{"formula": "Cu1 Si1 Zr1", "sg": "No. 62", "case": "(102) facet", "xc": "r²SCAN", "work function [eV]": 3.86}
{"formula": "Ca1 Co7 Si3", "sg": "No. 139", "xc": "r²SCAN", "elongation of the equilibrium shape": 1, "flatness of the equilibrium shape": 1.48, "share of the equilibrium shape on its main form of face [%]": 26, "mean surface energy of the equilibrium shape [J/m²]": 1.81, "formation energy of a 5 nm particle [eV per atom]": -0.136, "sphericity of the equilibrium shape": 0.93}